Simulation summary

Substitutional Be on the Ga site neighboring substitutional Hf on the Ga site in beta-Ga₂O₃ (charge +1, spin 1/2, on the Ga site with 4 O at a mean 1.84 Å and the Ga site with 6 O at a mean 2.00 Å, about C1 symmetry, nucleus: Ga with 6 O at 1.92 to 2.11 Å, 2.11 Å from the atom with the most spin) was studied in r2SCAN on HSE06 geometries (remark: the isotropic part lacks core polarization; in a test radical the isotropic part was over 25% off the all-electron value), where its isotropic hyperfine parameter a(⁶⁹Ga) equals -46.7 MHz and its b(⁶⁹Ga) (axial hf term, A∥ = a + 2b) equals -1.12 MHz. Within DD-PBE0 on HSE06 geometries, substitutional As on the N site neighboring substitutional F on the N site in alpha-GaN (charge +1, spin 1/2, about C1 symmetry, nucleus: Ga with 4 N at 1.93 to 1.95 Å, 5.1 Å from the atom with the most spin) (remark: this charge is never the stable one; the isotropic part lacks core polarization) is found to have an isotropic hyperfine parameter a(⁶⁹Ga) of 47.6 MHz and a b(⁶⁹Ga) (axial hf term, A∥ = a + 2b) of 3.17 MHz. Within r2SCAN on HSE06 geometries, a Ga-on-As antisite defect neighboring substitutional S on the As site in zinc-blende AsGa in F-43m (charge +1, spin 1, about Cs symmetry, nucleus: Ga with 4 Ga at 2.39 to 2.52 Å, part of the defect and with the most spin) (remark: the ground state is unsure; the isotropic part lacks core polarization; in a test radical the isotropic part was over 25% off the all-electron value) is found to have an isotropic hyperfine parameter a(⁶⁹Ga) of -118 MHz and a b(⁶⁹Ga) (axial hf term, A∥ = a + 2b) of -38.9 MHz. Substitutional Nb on the Ga site in zinc-blende GaP (charge +1, spin 1/2, about D2d symmetry, nucleus: Ga with 4 P at 2.36 Å, 7.72 Å from the atom with the most spin, mean of 8 alike) was studied in PBEsol on HSE06 geometries (remark: the isotropic part lacks core polarization), where its isotropic hyperfine parameter a(⁶⁹Ga) equals 4.84 MHz and its b(⁶⁹Ga) (axial hf term, A∥ = a + 2b) equals 0.29 MHz. Substitutional Ga on the Mg site neighboring substitutional Ga on the Mg site in rock-salt MgO (charge +1, spin 1/2, about C2v symmetry, nucleus: Ga with 6 O at 2.03 to 2.04 Å, part of the defect, 3.07 Å from the atom with the most spin) was studied in DD-PBE0 on HSE06 geometries (remark: this charge is never the stable one; the isotropic part lacks core polarization), where its isotropic hyperfine parameter a(⁶⁹Ga) equals 84.7 MHz and its b(⁶⁹Ga) (axial hf term, A∥ = a + 2b) equals -0.18 MHz.